HSE06@PBE predicts that Mg2SiO4 [Fd-3m] (at 5 GPa) has a calculated band gap of 7.2 eV. In experiments on Mg2SiO4 (forsterite, Pnma) at ambient pressure, the optical gap is 7.5 eV (single crystal, onset of absorption, possibly excitonic, band gap may be higher, optical transmission).

PBE gives wurtzite BP [P63mc] a calculated band gap of 1.1 eV. In experiments on BP (adamantine, F-43m), the band gap is 2.0 eV (300 K).